{"formula": "a-HfO2 with 6.7 F/nm²", "case": "reaction MoCl5 → MoCl4* + Cl* at a full inhibitor layer of butanethiol (bound by BuSH + F* → C4H9S* + HF; 4.2 per nm²), less one molecule per cell,, in-plane cell area 1.19 nm²", "xc": "HSE06-D3(BJ)//r2SCAN+rVV10", "remark": "not checked against measurements; one patch of a glass that a learned potential made; the slab has a lower form", "transition-state energy relative to the separated reactants [eV]": 0.06, "activation barrier from the adsorbed state [eV]": 1.27, "ΔETS = ETS(with inhibitor) − ETS(without inhibitor), best site on each surface [eV]": 2.03}
{"formula": "amorphous SiO2 with 4.1 OH per nm²", "case": "reaction O-H* + MoCl5 → O-MoCl4* + HCl at a full inhibitor layer of benzoic acid (bound by PhCOOH + OH* → C7H5O2* + H2O; 3.4 per nm²), less one molecule per cell,, 1.45 nm² cell", "xc": "r2SCAN+rVV10", "remark": "one patch of a glass that a learned potential made; the slab has a lower form", "Bader atomic charge of the O atom taking part in the reaction, at the transition state [e]": -1.39, "Bader atomic charge of the H atom taking part in the reaction, at the transition state [e]": 0.47, "Bader atomic charge of the Mo atom taking part in the reaction, at the transition state [e]": 2.19, "Bader atomic charge of the Cl atom taking part in the reaction, at the transition state [e]": -0.40}